Calculated properties

At the scalar-relativistic r²SCAN level, an isolated pair of neutral Cr and I atoms (lowest electronic state found) shows a highest occupied orbital eigenvalue ε_H at 1.3 Å of -4.92 eV, a highest occupied orbital eigenvalue ε_H at 1.4 Å of -4.98 eV, a highest occupied orbital eigenvalue ε_H at 1.5 Å of -4.78 eV, a highest occupied orbital eigenvalue ε_H at 1.6 Å of -4.56 eV, a highest occupied orbital eigenvalue ε_H at 1.8 Å of -4.48 eV and a highest occupied orbital eigenvalue ε_H at 2 Å of -4.61 eV.